{"compound": "In4S7Sn", "space_group": "Pc", "method": "r2SCAN+rVV10", "electrons per atom (filled shells, S 3p)": 4.6, "band centre from the valence band top (filled shells, S 3p) [eV]": -2.22}
{"compound": "AlRuTh", "space_group": "Pnma", "method": "r2SCAN", "electrons per atom (filled shells, Th 6d)": 2.8, "band centre from the Fermi level (filled shells, Th 6d) [eV]": -2.52, "electrons per atom (filled shells, Th 5f)": 0.6, "band centre from the Fermi level (filled shells, Th 5f) [eV]": -1.69, "electrons per atom (filled shells, Ru 4d)": 7.4, "band centre from the Fermi level (filled shells, Ru 4d) [eV]": -2.20}
{"compound": "(C4H4N2)(C2I2F4)", "space_group": "P-1", "method": "r2SCAN+rVV10", "electrons per atom (filled shells, C 2p)": 2.4, "band centre from the valence band top (filled shells, C 2p) [eV]": -5.68, "electrons per atom (filled shells, H 1s)": 0.7, "band centre from the valence band top (filled shells, H 1s) [eV]": -5.95, "electrons per atom (filled shells, N 2p)": 3.6, "band centre from the valence band top (filled shells, N 2p) [eV]": -3.91}
{"compound": "La2SiO4I2", "space_group": "P-1", "method": "r2SCAN+rVV10", "electrons per atom (filled shells, O 2p)": 4.9, "band centre from the valence band top (filled shells, O 2p) [eV]": -3.60, "electrons per atom (filled shells, I 5p)": 5.3, "band centre from the valence band top (filled shells, I 5p) [eV]": -0.97}
{"compound": "Ga", "space_group": "Cmcm", "method": "r2SCAN", "electrons per atom (filled shells, Ga 4s)": 1.1, "band centre from the Fermi level (filled shells, Ga 4s) [eV]": -5.74, "electrons per atom (filled shells, Ga 4p)": 1.8, "band centre from the Fermi level (filled shells, Ga 4p) [eV]": -4.25}
{"compound": "CuLu2S4Tl", "space_group": "Cmcm", "method": "r2SCAN", "electrons per atom (filled shells, Cu 3d)": 9.7, "band centre from the valence band top (filled shells, Cu 3d) [eV]": -2.17, "electrons per atom (filled shells, S 3p)": 4.8, "band centre from the valence band top (filled shells, S 3p) [eV]": -3.42}
{"compound": "La8IrSe4S3", "space_group": "R-3m", "method": "r2SCAN+rVV10", "electrons per atom (filled shells, La 5d)": 2.1, "electrons per atom (filled shells, La 4f)": 0.2, "band centre from the Fermi level (filled shells, La 4f) [eV]": -2.54, "electrons per atom (filled shells, Ir 5d)": 7.9, "band centre from the Fermi level (filled shells, Ir 5d) [eV]": -2.74, "electrons per atom (filled shells, Se 4p)": 4.5}
{"compound": "CuHO5SeTl", "space_group": "P2_1/m", "method": "r2SCAN+U", "electrons per atom (filled shells, Tl 6s)": 1.9, "band centre from the valence band top (filled shells, Tl 6s) [eV]": -2.33, "electrons per atom (filled shells, Tl 6p)": 0.5, "band centre from the valence band top (filled shells, Tl 6p) [eV]": -2.97, "electrons per atom (filled shells, Cu 3d)": 9.2, "band centre from the valence band top (filled shells, Cu 3d) [eV]": -3.08}